{"formula": "amorphous In-Zn mixed oxide with a molar In-to-Zn ratio of 5:1", "case": "In atom (bonded to 5 O; 2.69 Å from the defect) at interstitial H (charge -1; as a hydroxyl; nearest metals In at 2.6 Å, In at 2.6 Å, In at 2.7 Å, Zn at 2.9 Å and In at 2.9 Å)", "xc": "LAK on r2SCAN geometries", "remark": "such values missed their lab check, which had only other elements; a learned potential made the glass; it may ionize in a larger cell; metals trap two of the electrons, and in HSE06 such forms are almost never as stable as charge +1; includes a lasting rearrangement of the glass", "quadrupole coupling constant C_Q of ¹¹⁵In [MHz]": 115}